formula	space group	case	method	result
Ag2SnSe3	#8	lead substituting for tin, 1 in 6	r2SCAN meta-GGA	cell length a 7.446 Å; b lattice parameter 12.84 Å; lattice constant c 7.058 Å; mean distance between the dopant and its 4 nearest neighbours 2.698 Å; change in average atomic volume 0.621 %
KNaPtAs2	Cmcm	-	HSE06 hybrid DFT	volume 25 Å3/atom
YScSe2	#166	sulfur substituting for selenium, 1 in 14	OFR2	density of states within about 0.4 eV of the Fermi energy 0.528 states/eV per atom
Sc2Ni6B(111) surface	#225	13.0 Å film	r2SCAN meta-GGA	average nearest-neighbor distance 2.102 Å; film thickness (nucleus to nucleus) 11.10 Å; shortest interatomic contact 1.931 Å
AlB2	#191	-	MS-B86bl	density of states within about 0.4 eV of the Fermi energy 0.136 states/eV per atom
ZrMn2B2(100) surface	#139	11.8 Å film	DFT (PBEsol)	density of states within about 0.2 eV of the Fermi energy 0.756 states/eV per atom; spin polarization ratio near the Fermi energy 30.69 %; largest local spin magnetic moment μ_spin 2.495 μ_B
Fe2C(010) surface	#57	9.7 Å film	HSE06 hybrid DFT	density of states within about 0.2 eV of the Fermi energy 0.183 states/eV per atom; spin polarization ratio near the Fermi energy -24.05 %; largest local spin magnetic moment μ_spin 3.116 μ_B
Cu2CdSiSe2Te2	#5	-	r2SCAN meta-GGA	cell length a 8.383 Å; b lattice parameter 11.35 Å; lattice constant c 5.951 Å